zinc-blende BeS (F-43m) was studied in r2SCAN+rVV10, where its density ρ equals 2.37 g/cm^3, its formation energy with respect to competing phases equals -1241 meV/atom and its cohesive energy per atom equals 4.71 eV/atom. As measured, it has a density of 2.36 g/cm³ (cubic, 298 K) and a cohesive energy of 824 kJ/mol (heats of formation).
Within r2SCAN meta-GGA, ScHfInN (No. 186) is found to have a r2SCAN electron-phonon resistivity at 300 K in the lowest-resistivity direction of 8.84 μΩ·cm, a resistivity ratio of the least conductive to the most conductive direction at the r2SCAN level of 19.63, a phonon contribution to the resistivity at 77 K (Ziman formula, r2SCAN meta-GGA) of 1.55 μΩ·cm, a temperature coefficient of resistivity (TCR) due to electron-phonon scattering at 300 K, calculated with r2SCAN of 0.409 % per K, a Drude momentum relaxation time at T = 300 K calculated with r²SCAN of 25.4 fs and an intraband plasma energy at the r2SCAN level of 3.86 eV.